Computed values

- La3Pt13B2 in P6/mmm: DFT (r2SCAN) nearest-neighbour Pt–B distance 2.21 Å, Pt–Pt nearest-neighbor distance 2.72 Å, nearest-neighbour La–Pt distance 3.14 Å